Simulation summary

Crystal & Theory & Remark & Hopping rate per path in the easiest direction at 25 °C [s⁻¹] & Hopping rate per path in the easiest direction at 100 °C [s⁻¹] & Hopping rate per path in the easiest direction at 250 °C [s⁻¹] & Hopping rate per path in the easiest direction at 400 °C [s⁻¹] \\
\hline
single Ti atom adsorbed on monolayer MoSe$_2$ & transition-state theory on r2SCAN+rVV10 & this method missed its lab check on barriers; the program warned about an electronic state & 1.5e+06 & 3.6e+07 & 1.4e+09 & 1e+10 \\